## Mg16Sn8Ge8AsN31 (P1), (101) surface
DFT-r2SCAN results
remark: may be polar
E_surf: 1.66 J m⁻²

## (114)-oriented orthorhombic La2CuN3 surface (Immm)
r2SCAN+rVV10 results
E_surf: 1.08 J m⁻²

## Sr3Nb2O7 (I4/mmm), (001) surface
DFT-r2SCAN results
E_surf: 0.85 J m⁻²

## (010)-oriented orthorhombic PtAl3 surface (Cmcm)
DFT-r2SCAN results
E_surf: 1.20 J m⁻²